[rev-vdW-DF2] reaction MoH2Cp2(g) + 2 SiH3N(CH3)2(g) → MoSi2(s) + 2 CH3NCH2(g) + 5 C2H2(g) + 5 H2(g) (remark: this method missed its lab check, putting depositions too far uphill): electronic energy of reaction = 11.89 eV, ΔG_rxn (200 °C, each gas at 1 bar) = 4.76 eV, ΔG_rxn (300 °C, each gas at 1 bar) = 3.47 eV, ΔG_rxn (400 °C, each gas at 1 bar) = 2.17 eV
[LAK + Landauer transport] Σ59 (553)[1-10] symmetric tilt grain boundary in fluorite NiSi2 (remark: the same calculation in r2SCAN missed its lab check on pure metals' clean boundaries): AR = 3.87 fΩ m², average probability of electron reflection = 67.8 %, areal Landauer conductance = 0.1754 ×10¹⁵ S/m²
[transition-state theory on r2SCAN+rVV10] bare Ru(0001), reaction [C5HF6O2]* + RuO4 → [C5HF6O2]O2RuO2* at a full inhibitor layer of hexafluoroacetylacetone (enol) (bound by Hhfac → C5HO2F6* + ½ H2; 2.5 per nm²), 1.57 nm² cell, gas at 10 Pa (remark: not checked against measurements; the product can fall back, so it assumes a further step that takes 1 s; with estimated vibrations): log10 of the net rate per site in s⁻¹ at 150 °C, ignoring competing reactions = -6.6, log10 of the net rate per site in s⁻¹ at 250 °C, ignoring competing reactions = -7.7, log10 of the net rate per site in s⁻¹ at 350 °C, ignoring competing reactions = -8.6
[LAK on r2SCAN geometries] amorphous indium-zinc oxide (1:3 In:Zn), Zn atom (bonded to 4 O; 3.63 Å from the defect) at an O vacancy (charge +2; the missing O was bonded to 2 In and 1 Zn; nearest metals In at 2.3 Å, Zn at 2.3 Å, In at 2.7 Å, Zn at 2.8 Å and Zn at 2.9 Å) (remark: such values missed their lab check; a learned potential made the glass): ⁶⁷Zn NMR quadrupolar coupling parameter C_Q = -18.0 MHz
[RPBE//rev-vdW-DF2] SiBr2I on Si-terminated tetragonal WSi2(112) (remark: the same calculation in rev-vdW-DF2 missed its lab check): formation energy referenced to gas-phase HBr, SiH4, HI and H2 = -2.55 eV
[DFT (r2SCAN)] HfO4Si in #141, P interstitial migration, path: the lowest for long-range travel along one line, charge -1 (remark: not checked against measurements): activation barrier for hopping = 0.98 eV, volume of migration, defined as +∂Em/∂p = -0.5 Å^3, rate of change of the diffusion barrier with equibiaxial tensile strain in the (001) plane = -73 meV/%, smallest signed change in migration barrier per unit tensile strain over all orientations, uniaxial stress along [100] = -95 meV/%, (∂Em/∂ε)_max over orientations, uniaxial stress along [100], tension positive = 26 meV/%
[DFT (r2SCAN)] amorphous In2O3, O atom (bonded to 3 In; 3.51 Å from the defect) at an O vacancy holding one H (charge -1; as H on metal; the missing O was bonded to 3 In; nearest metals In at 2.1 Å, In at 2.4 Å, In at 2.5 Å, In at 3.2 Å and In at 3.6 Å) (remark: such values missed their lab check; a learned potential made the glass; it may ionize in a larger cell; metals trap two of the electrons, and in HSE06 such forms are almost never as stable as charge +1; includes a lasting rearrangement of the glass): ¹⁷O quadrupole coupling C_Q (eQV_zz/h) = 4.61 MHz, asymmetry ηQ of the quadrupole coupling tensor = 0.52
[r2SCAN-D4//ωB97X-D3(BJ)] gas-phase dissociation ZnEt(nPr) → Zn(nPr) + C2H5 (remark: not checked against measurements): BDE at 0 K = 2.56 eV
[ωB97X-D3(BJ)] gaseous CCl2Br2⁺, doublet, rearranged, cation of: dibromodichloromethane (remark: the ion is at best metastable): zero point energy (ZPE) = 0.235 eV, lowest harmonic vibrational wavenumber = 159 1/cm, highest harmonic frequency ω_max = 929 1/cm
[r2SCAN+rVV10] RuCp2 adsorbed on Co(0001), with a full layer of H in fcc hollows, molecular adsorption, coverage 1.19 nm⁻²: distortion energy of the surface on adsorption = 0.00 eV, molecular deformation energy on adsorption = 0.00 eV, adsorbate-slab interaction energy, excluding deformation energies = -0.55 eV, non-local van der Waals contribution to the adsorption energy = -0.48 eV
[HSE06-D3(BJ)//r2SCAN+rVV10] amorphous SiO2 with 4.1 OH per nm², inhibitor layer of (dimethylamino)dimethyl(3,3,3-trifluoropropyl)silane (bound by SiMe2(C2H4CF3)(NMe2) + H* → SiC5H10F3* + C2H7N), 1.45 nm² cell (remark: r2SCAN+rVV10 missed its lab check on layers' densities and losses; one patch of a glass that a learned potential made; the slab has a lower form): coverage-dependent reaction energy per added molecule (0 to 0.7 molecules per nm²) = -1.28 eV, coverage-dependent reaction energy per added molecule (0.7 to 1.4 molecules per nm²) = -1.12 eV, coverage-dependent reaction energy per added molecule (1.4 to 2.1 molecules per nm²) = -1.10 eV, coverage-dependent reaction energy per added molecule (2.1 to 2.8 molecules per nm²) = -0.58 eV
[PBE0-D3(BJ)//ωB97X-D3(BJ)] gas-phase ion-pair formation e⁻ + HfMeCl2 → HfMeCl⁺ + Cl⁻ + e⁻ (remark: not checked against measurements): thermochemical threshold Eth(0 K) = 8.60 eV